{"formula": "HF on the mixed aluminum/rhodium-terminated RhAl (110) surface", "xc": "detailed balance with unit sticking on optB88-vdW//rev-vdW-DF2", "remark": "the same calculation in rev-vdW-DF2 missed its lab check on binding energies", "lg(k_des/s⁻¹) at T = 200 °C": 11.2, "lg(k_des/s⁻¹) at T = 300 °C": 11.5, "lg(k_des/s⁻¹) at T = 400 °C": 11.8}
{"formula": "amorphous WO3 with 4.1 OH per nm² (a model of tungsten's native oxide)", "case": "reaction C4H9S* + H2O → BuSH + OH* at a full inhibitor layer of butanethiol (bound by BuSH + OH* → C4H9S* + H2O; 4.1 per nm²), 1.46 nm² cell, gas at 10 Pa", "xc": "transition-state theory on rev-vdW-DF2//r2SCAN+rVV10", "remark": "r2SCAN+rVV10 missed its lab check on layers' densities and losses; an approximate top, which may be no true saddle; one patch of a glass that a learned potential made; with estimated vibrations", "Arrhenius E_a of the reaction from the adsorbed state at 250 °C [eV]": 1.49, "log10 of the forward rate constant from the adsorbed state (s⁻¹) at 250 °C": -0.8, "decadic logarithm of the reverse reaction rate constant, k in s⁻¹, at 250 °C": -2.7, "log10 of the reactive sticking probability at 250 °C": -12.0}
{"formula": "3-hexyne adsorbed on hydroxylated monoclinic ZrO2(-111), with 4.5 bridging OH per nm²", "case": "intact molecule, surface coverage 0.75 nm^-2", "xc": "r2SCAN+rVV10", "deformation energy of the substrate [eV]": 0.03, "adsorbate distortion energy [eV]": 0.02, "ΔE_int of the deformed adsorbate and slab [eV]": -0.86, "nonlocal correlation contribution to the adsorption energy (dispersion) [eV]": -0.46}
{"formula": "a-In-Zn-O (cation ratio In:Zn = 1:1)", "case": "O atom (bonded to 3 In and 1 Zn; 3.56 Å from the defect) at interstitial H (charge +1; as a hydroxyl; nearest metals Zn at 2.5 Å, Zn at 2.6 Å, Zn at 2.6 Å, Zn at 2.7 Å and Zn at 2.7 Å)", "xc": "LAK on r2SCAN geometries", "remark": "such values missed their lab check; a learned potential made the glass; the structure isn't a minimum in HSE06; includes a lasting rearrangement of the glass", "¹⁷O quadrupole coupling C_Q (eQV_zz/h) [MHz]": 3.24}